| crystal | case | functional | remark | formation energy of the added N (relative to N2 at 0 K, uncorrected) [eV] |
|---|---|---|---|---|
| short-circuited metal-insulator-metal stack (metal: Pt(111), insulator: wurtzite Al0.67Sc0.33N(0001)) | 8 cation planes thick, ordered alloy with zigzag chains of the rarer cation, fcc Pt strained to fit the film, abrupt single-domain model, polarized from bottom to top, with one added N atom in the top electrode, one per 55 Å², neutral cell | PBEsol on r²SCAN+rVV10 geometries | not checked against measurements | 0.65 |